Computed values

Within r2SCAN, Zn<sub>5</sub>Cu<sub>2</sub>Y in Immm is found to have a Bader partial charge averaged over Y sites of 1.71 e, a Bader partial charge averaged over Cu sites of -0.63 e and a Bader partial charge averaged over Zn sites of -0.09 e.
Within r2SCAN, RuNi<sub>3</sub>La<sub>4</sub> in Pmm2 is found to have a Bader partial charge averaged over La sites of 1.14 e, a Bader partial charge averaged over Ni sites of -1.07 e and a Bader partial charge averaged over Ru sites of -1.34 e.
Within r2SCAN, Ba<sub>2</sub>GdCmO<sub>6</sub> in Fm-3m is found to have a Bader partial charge averaged over Ba sites of 1.60 e, a Bader partial charge averaged over Gd sites of 2.11 e, an average Bader charge of Cm of 2.32 e and a Bader partial charge averaged over O sites of -1.27 e.
Within r2SCAN, AgPt<sub>2</sub>Y<sub>5</sub> in I4/mcm is found to have a Bader partial charge averaged over Y sites of 1.46 e, a Bader partial charge averaged over Pt sites of -2.52 e and a Bader partial charge averaged over Ag sites of -2.15 e.
Within r2SCAN+U, Ti<sub>5</sub>MgO<sub>10</sub> in P2<sub>1</sub>/m is found to have a Bader partial charge averaged over Mg sites of 1.77 e, a Bader partial charge averaged over Ti sites of 2.26 e and a Bader partial charge averaged over O sites of -1.31 e.
Sr5InGa5 in P-6m2 was studied in r2SCAN, where its Bader partial charge averaged over Sr sites equals 1.24 e, its Bader partial charge averaged over In sites equals -2.33 e and its Bader partial charge averaged over Ga sites equals -0.78 e.
Mg4Zn5 in I4/mmm was studied in r2SCAN, where its Bader partial charge averaged over Zn sites equals -0.94 e.
Within r2SCAN, Zn<sub>3</sub>Au<sub>2</sub>La in P6/mmm is found to have a Bader partial charge averaged over La sites of 1.55 e, a Bader partial charge averaged over Au sites of -0.91 e and a Bader partial charge averaged over Zn sites of 0.09 e.
Within r2SCAN, PdNi<sub>2</sub>Ca in R-3m is found to have a Bader partial charge averaged over Ca sites of 1.33 e, a Bader partial charge averaged over Ni sites of -0.32 e and a Bader partial charge averaged over Pd sites of -0.70 e.
antifluorite Be<sub>2</sub>B was studied in r2SCAN, where its Bader partial charge averaged over Be sites equals 1.60 e and its Bader partial charge averaged over B sites equals -3.20 e.
Within r2SCAN+rVV10, C7H5N3O in P21/c is found to have a Bader partial charge averaged over C sites of 0.40 e, a Bader partial charge averaged over H sites of 0.21 e, a Bader partial charge averaged over O sites of -0.74 e and a Bader partial charge averaged over N sites of -1.03 e.
AgCuSe<sub>2</sub>O<sub>8</sub> in P-1 was studied in r2SCAN+U, where its Bader partial charge averaged over Ag sites equals 1.17 e, its Bader partial charge averaged over Cu sites equals 1.36 e, its Bader partial charge averaged over Se sites equals 2.97 e and its Bader partial charge averaged over O sites equals -1.06 e.
Ga<sub>4</sub>NiV<sub>3</sub> in Pmn2<sub>1</sub> was studied in r2SCAN, where its Bader partial charge averaged over V sites equals 0.68 e, its Bader partial charge averaged over Ni sites equals -0.51 e and its Bader partial charge averaged over Ga sites equals -0.39 e.
Within r2SCAN+rVV10, Cs2NaLuI6 in Fm-3m is found to have a Bader partial charge averaged over Cs sites of 0.86 e, a Bader partial charge averaged over Na sites of 0.86 e, a Bader partial charge averaged over Lu sites of 1.93 e and a Bader partial charge averaged over I sites of -0.75 e.
Ga<sub>2</sub>BaO<sub>4</sub> in Ama2 was studied in r2SCAN, where its Bader partial charge averaged over Ba sites equals 1.64 e, its Bader partial charge averaged over Ga sites equals 1.91 e and its Bader partial charge averaged over O sites equals -1.37 e.
Pt2InSn in P-6m2 was studied in r2SCAN, where its Bader partial charge averaged over Pt sites equals -0.91 e, its Bader partial charge averaged over In sites equals 0.88 e and its Bader partial charge averaged over Sn sites equals 0.93 e.